Calculated properties

At the DFT (PBEsol) level, Co substituting for Ir in CrFe4Ir (F-43m) (1 in 4) (remark: doubtful) shows a substitution energy of 0.84 eV. At the hybrid DFT (HSE06) level, the Ga_Ge defect (site 3 of 3) in La₂Pt₃AgGe₄ (C222) (1 out of 12) shows a substitution energy of 0.09 eV. According to hybrid DFT (HSE06), the Bi_Ti defect (6-fold site) in LiScTi₂O₆ (R3) (1 out of 8) has a substitution energy of 8.23 eV. At the optPBE-vdW level, the P_O defect (site 1 of 3) in a sheet of AsO₂ (1 out of 16) (remark: doubtful: it includes the strain energy of another functional's geometry) shows a substitution energy of 3.25 eV. At the r2SCAN+rVV10 level, the O_N defect (site 2 of 2) in CoSb2-type IrN₂ (1 out of 24) (remark: doubtful: it includes the strain energy of another functional's geometry) shows a substitution energy of -0.47 eV. At the hybrid DFT (HSE06) level, the Cd_Ag defect in Ag₂SnSSe₂ (Cm) (1 out of 12) (remark: doubtful: it includes the strain energy of another functional's geometry) shows a substitution energy of 0.02 eV. At the DFT (PBEsol) level, the La_Sr defect (next to 5 Ga and 2 Ge) in Sr₄Ga₃Ge (Pmm2) (1 out of 16) shows a substitution energy of -0.21 eV. According to HSE06+D3(BJ), the As_S defect (site 1 of 4) in In₃GaSe₂S₂ (Pm) (1 out of 8) (remark: doubtful: it includes the strain energy of another functional's geometry) has a substitution energy of 2.13 eV.